(111) K<sub>3</sub>Nd(PO<sub>4</sub>)<sub>2</sub> surface (#11)
functional: r2SCAN
surface energy: 0.62 J/m²

GaMoO2 (P2/c)
functional: r2SCAN
net moment: 0.00 μB per atom

(0001) Ti<sub>2</sub>In<sub>2</sub>N surface (#166), sites: 1
functional: the study of adsorption in the RPA (on RPBE's orbitals and r2SCAN's structures)
adsorption energy of CO in the RPA: -0.04 eV

monoclinic Gd<sub>2</sub>MoO<sub>6</sub>
functional: r2SCAN+U (on a learned potential's structures, which DFT didn't relax again where its forces were small, with any size correction from that potential's own relaxations)
migration barrier for interstitial H in all three directions: 1.023 eV

(001) CaIr<sub>2</sub>GaGe surface (#129)
functional: r2SCAN
adsorption energy of whole N2 in r2SCAN: -0.26 eV

CuGa<sub>5</sub>Se<sub>8</sub> (#111)
functional: r2SCANh
net moment: 0.00 μB per atom

TaV<sub>2</sub>O<sub>6</sub> (#136)
functional: r2SCAN
volume: 10.5 Å³ per atom

(11-20) ZnTiN<sub>2</sub> surface (#156)
functional: r2SCAN
surface energy: 1.53 J/m²

MgSiO<sub>3</sub> (#61)
functional: r2SCAN
shear modulus: 79 GPa
Young's modulus: 191 GPa
expt.: shear modulus 75.4 GPa (enstatite); MgSiO3 (phase not stated): Young's modulus 90 GPa (ceramic)

chalcopyrite CuBS<sub>2</sub>
functional: r2SCAN
volume: 14.1 Å³ per atom

Sc<sub>2</sub>Se<sub>3</sub> (#70)
functional: HSE06
calculated band gap: 1.38 eV
expt.: band gap 2.13 eV

SmIrIn<sub>2</sub> (#63)
functional: r2SCAN
volume: 22.4 Å³ per atom